Simulation summary

Task: estimate the transition-state theory on RPBE//r2SCAN+rVV10 result for the etch step F2(g) → F (on a further Si) + F (on the site's neighbour Si and the site's own Si), with the surface's Si-Si (the named bond) parted (the first reaction of F2 near the Si-Si back bond of (*Si)2(*SiF)SiF; biaxially strained by -2%) on (2×1)-reconstructed Si(100) surface with each dimer atom capped by a single F (lateral cell size: 1.14 nm²) (remark: r2SCAN+rVV10 missed its lab check on barriers; another bond may react more easily).
Answer: log₁₀ of the barrier-crossing rate (s⁻¹ per free site) from the gas phase at 25 °C and 1 Torr -0.6, log₁₀ of the barrier-crossing rate (s⁻¹ per free site) from the gas phase at 250 °C and 1 Torr 1.2 and log₁₀ of the barrier-crossing rate (s⁻¹ per free site) from the gas phase at 600 °C and 1 Torr 2.3

Task: estimate the transition-state theory on RPBE//r2SCAN+rVV10 result for the reaction O-Zr(C5H5)(NMe2)2* + H2O2 → O-Zr(C5H5)(NMe2)(OOH)* + HNMe2 (co-reactant's ligand exchange; following O-H* + ZrCp(NMe2)3 → O-Zr(C5H5)(NMe2)2* + HNMe2; the grafted Zr is bonded to one O of the surface) on α-cristobalite SiO2(101) with 4.9 single silanols per nm² (1.63 nm² cell) (remark: r2SCAN+rVV10 missed its lab check on barriers; a barrierless path may exist; a lower path may exist).
Answer: log10 of the barrier-crossing rate in s⁻¹ per vacant site from the gas phase at 100 °C and 1 Torr -6.7, log10 of the barrier-crossing rate in s⁻¹ per vacant site from the gas phase at 200 °C and 1 Torr -5.2, log10 of the barrier-crossing rate in s⁻¹ per vacant site from the gas phase at 300 °C and 1 Torr -4.2 and log10 of the barrier-crossing rate in s⁻¹ per vacant site from the gas phase at 400 °C and 1 Torr -3.4